Simulation summary

tetragonal TaO₂F (#123), +0.75% uniaxial strain along [110] by HSE06@PBE → computed band gap Eg 3.39 eV; vs measured: unstrained TaO2F (Pm-3m): optical gap = 4.1 eV (powder, diffuse reflectance)
cubic Ca₆SnBiN₂ (#225) by DFT-PBEsol → bulk modulus B 59 GPa